| crystal | space group | functional | harmonic mean of the directional hole effective masses [m0] |
|---|---|---|---|
| CsRbPbZn2S4 | Cm | mTASK | 1.247 |